{"formula": "orthorhombic Y-Ir-Zn compound Y2Ir5Zn5", "sg": "Pmmm", "xc": "DFT-r2SCAN", "spectral extent of optical hyperbolicity [eV]": 0.00, "absorptive part ε_2 of the interband dielectric function averaged from 800 to 2500 nm": 41}